Calculated properties

Ba2Pt5Ga4 (Fmmm), Zn substituting for Ga, 1 in 12 by HSE06 -> mean density of states in a window of roughly ±0.4 eV centred on E$_{F}$ 0.301 states/eV per atom
CsHO (Pnma), (100) surface, 4.4 Å film by HSE06 -> surface energy σ 0.13 J/m2
(110) CdMgSSe surface (P4/mmm), 8.2 Å thick film by HSE06 -> mean distance to the closest neighbouring atom 2.638 Å, geometric slab thickness excluding atomic radii 5.884 Å, minimum interatomic distance 2.471 Å
(11$\bar{2}$0) CdPbSTe surface (R3m), 8.4 Å thick film by HSE06@PBE -> theoretical smallest direct gap 2.232 eV
Ba4Bi2S (C2/m), neutral S interstitial, 28-atom cell by revTPSS -> theoretical largest gap near E$_{F}$ 0.316 eV, theoretical energy gap between occupied and unoccupied states 0.316 eV
ScAlTa2O8 (Cmmm), (100) surface, 9.7 Å film by PBEsol (remark: doubtful: the gap is so narrow that the bands may be crossed or inverted) -> theoretical bandgap 0.06 eV
CrScS$_{3}$ (R$\bar{3}$), Hf replacing Sc, sublattice concentration 1/6 by v2-sregTM -> total spin magnetic moment of the cell 18.94 Bohr magnetons, largest local spin magnetic moment μ$_{spin}$ 3.003 Bohr magnetons
Y2Fe2Ga (P2/m) by HSEsol -> volume 18.6 Å^3/atom
Ir$_{2}$S$_{3}$ (Pbcn), Pt replacing Ir, sublattice concentration 1/16 by PBEsol -> energy of substitution 0.83 eV
inverse perovskite InTi$_{3}$N by SCAN+rVV10 -> theoretical energy gap between occupied and unoccupied states 0.000 eV
Ir$_{4}$FeRu (Pmmm), neutral missing Fe atom, 36-atom simulation cell, with respect to the elemental phases by r2SCAN -> E$_{f}$ 2.08 eV
SrIrNiSb2 (P4/nmm), (100) surface, 6.8 Å film by HSE06 -> work function φ 3.79 eV
InAlCo$_{12}$Fe$_{10}$ (C2/m) by r2SCAN -> mean bond length at the In site for 14-fold coordination 2.699 Å, mean bond length at the Al site for 14-fold coordination 2.646 Å
ZnS$_{2}$C$_{2}$O$_{6}$F$_{6}$ (R$\bar{3}$), two-dimensional crystal, 2 layers thick by LDA -> VBM depth below vacuum 8.10 eV
Cs2CaClI3 (Immm) by r2SCAN -> electron band mass 0.58 mₑ
Cd2Hg2ZnS5 (Cm) by SOGGA -> theoretical bandgap 0.39 eV